compound; case; method; remark; result
hexagonal GeO2; substitutional Y on the Ge site, net spin 1 μB at charge 0 and 0 μB at charge -1; DFT (r2SCAN); "the same atoms are lower as another defect; such energies were too low in their lab check"; "vertical emission energy for recombination of a conduction band electron with the defect in charge state 0 1.80 eV; vertical photoionisation energy for electron release from charge state -1 3.83 eV; vertical emission energy for radiative hole capture at charge state -1 0.38 eV; vertical valence-band-to-defect transition energy, initial charge 0 2.41 eV"
F-decorated V_O near the interface of HfO2/SiO2/Si(001); 0.1 Å into the amorphous SiO2 from interface 1, the upper (001) face of Si against SiO2; HISS; "one site in one model; a metastable level in HSE06; the same calculation in HSE06 missed its lab check"; "Fermi energy relative to the Si VBM at which charge states +1 and 0 are equally stable 1.17 eV; Fermi energy relative to the Si VBM at which charge states 0 and -1 are equally stable 1.20 eV"
α-cristobalite SiO2(101) with 4.9 single silanols per nm²; "O atom (in H3O2Si; bonded to H and O; accepting an H bond from O, donating an H bond to O) of the adsorbed product of the step O-SiH3* + H2O2 → O-SiH2(OOH)* + H2 (earlier: SiH3(NiPr2) binds at O-H and loses NiPr2 as HNiPr2), coverage 0.61 per nm²"; r²SCAN ΔSCF on r²SCAN+rVV10 geometries; "not checked against measurements; the product may have lower forms"; initial-state part of the O 1s BE shift, referenced to O bonded to H and O in gaseous H2O2 0.43 eV
acetylacetone (enol) adsorbed on AlN(10-10), with one NH2 on each top Al and one H on each top N; coverage 1.08 per nm², intact; rev-vdW-DF2//r²SCAN+rVV10; "not checked against measurements; at best metastable, as a reacted form is lower in r2SCAN+rVV10"; binding energy to the surface (negative if bound) -0.45 eV